{"compound": "monoclinic CdO5Sn2", "space_group": "No. 15", "method": "G₀W₀@r²SCAN (with r²SCAN's spin-orbit coupling added)", "smallest direct bandgap in single-shot GW (G₀W₀) with spin–orbit effects [eV]": 2.97, "calculated energy difference between the lowest direct and fundamental quasiparticle gaps (G₀W₀ including spin–orbit coupling) [eV]": 0.24}
{"compound": "orthorhombic AlCu6Zn6", "space_group": "No. 42", "method": "DFT-r2SCAN", "formation enthalpy [eV atom⁻¹]": -0.13}
{"compound": "triclinic Cl5Ga3O", "space_group": "No. 2", "method": "DFT-r2SCAN", "shear modulus G [GPa]": 5, "elastic modulus [GPa]": 12}
{"compound": "tetragonal BaC2Ni", "space_group": "No. 76", "method": "r²SCAN+rVV10", "B0 [GPa]": 92}
{"compound": "tetragonal rhenium disilicide", "method": "DFT-PBEsol", "total magnetic moment per atom [μB per atom]": 0.00}
{"compound": "Rb4O", "space_group": "I4/mmm", "method": "r²SCAN+rVV10", "V/N [Å³/atom]": 53.3}
{"compound": "trigonal Al10F36MgNiTl2(02-21) slab", "space_group": "No. 156", "method": "DFT-r2SCAN", "surface energy σ [J/m²]": 0.83}
{"compound": "tetragonal C2NbZr", "space_group": "No. 123", "system": "spin-orbit: if heavy", "method": "isotropic Eliashberg theory in r²SCAN", "superconducting Tc within the isotropic approximation to Eliashberg theory [K]": 9.6}